Within DFT-HSE06, Os8Al4Ge3Si6 [C2/c] is found to have a computed band gap of 1.34 eV.
Within DFT-HSE06, Na4CdP2 [Cc] is found to have a computed band gap of 1.23 eV.
SnGeSi2 [I212121] was studied in DFT-HSE06, where its computed band gap equals 0.99 eV.
Within HSE06+D3, Sb2SiTe4 [R-3m] is found to have a computed band gap of 0.00 eV.
Within r2SCAN+rVV10, Be2TeSe [P-4m2] is found to have a computed band gap of 2.21 eV.
Within DFT-r2SCAN, W4Ni4BeB3 [Pm] is found to have a computed band gap of 0.00 eV.
Ti3Nb2Fe4CuAs5 [I-4m2] was studied in DFT-HSE06, where its computed band gap equals 0.40 eV.
Within DFT-r2SCAN, KB3Se5 [Pna21] is found to have a computed band gap of 2.60 eV.
Within DFT-HSE06, R-Nb2O5 [C2/m] is found to have a computed band gap of 3.73 eV. Experimentally, Nb2O5 (amorphous) has a band gap of 3.4 eV.
Ti3SnO7 [P21/m] was studied in DFT-HSE06, where its computed band gap equals 2.64 eV.
Cu6HfWTe8 [F-43m] was studied in DFT-HSE06, where its computed band gap equals 1.27 eV.
Sm3O3(PO4) [P21/c] was studied in DFT-HSE06 (remark: 4f levels left out), where its computed band gap equals 5.50 eV.
ZnHfN2 [P3m1] was studied in G0W0 with spin-orbit coupling, where its computed band gap equals 3.34 eV.
PdP2 [Cmce] was studied in DFT-HSE06, where its computed band gap equals 0.00 eV. Measurements on PdP2 (C2/c) find a band gap of 0.65 eV.
LaBi3Ge3Se3S9 [Cc] was studied in DFT-HSE06, where its computed band gap equals 2.39 eV.
Within DFT-HSE06, AgCl [P4/nmm] is found to have a computed band gap of 2.55 eV. Experimentally, AgCl (Fm-3m) has a band gap of 3.25 eV (0 K, indirect).